Simulation summary

K5Li5Sb2 (space group P-3m1) was studied in PBEsol, where its ρel-ph (T = 300 K, lowest-resistivity direction) equals 11.97 μΩ-cm, its maximum-to-minimum directional resistivity ratio equals 5.55, its phonon contribution to the electrical resistivity at 77 K (Ziman formula) equals 3.62 μΩ-cm, its temperature coefficient of the phonon-limited resistivity at 300 K equals 0.345 % per K, its Drude transport lifetime τtr at T = 300 K equals 38.4 fs and its plasma frequency (PBEsol) equals 2.78 eV.